| crystal | symmetry | case | method | result |
|---|---|---|---|---|
| Cu2CrS4 | P-42m | 2D sheet, 2 monolayers | r2SCAN+rVV10 | cleavage energy 0.34 J/m² |
| ZrS2 | - | chlorine substitutional on sulfur in a sheet, 1/24 substitution | r2SCAN+rVV10 | calculated widest gap near the Fermi level 1.567 eV; calculated gap between filled and empty levels 0.000 eV |
| Sr3Pd2Sn3 | C2/m | (0 1 0) surface plane, 9.3 Å thick film | HSE12s | calculated band gap 0.00 eV |
| Sr2Pd3Ge | R-3m | - | DFT-LDA | density of states within about 0.4 eV of the Fermi level 0.436 states/eV per atom |